a LiCuH₂(1 1 0) slab (space group #122) (4.5 Å film) was studied in PBE+D3(BJ), where its ionisation energy equals 4.20 eV.
Sn₂STe (space group #8) was studied in HSE06 (remark: doubtful: the step to a band edge, which was taken from another method's bands, may not hold here), where its calculated electronic band gap equals 0.00 eV.
Y substituting for La in LaCu2 (space group P6/mmm) (1 in 12) was studied in MACE-MPA-0 (machine-learned potential), where its substitution energy equals -0.03 eV.
a MgZn₃O₄(112̄0) slab (space group #156) (8.1 Å film) was studied in PBEsol+D3(BJ) (remark: doubtful: it includes the strain energy of another functional's geometry), where its E_surf equals 1.62 J m⁻².